r2SCAN gives F impurity at the Σ9 (114)[1-10] symmetric tilt grain boundary in body-centered cubic Mo (most stable site, one solute atom per 0.84 nm²) a shortest F-Mo distance from the solute of 2.18 Å, a Bader partial charge of the F impurity atom of -0.82 e and a Voronoi cell volume of the F solute of 13.8 Å³.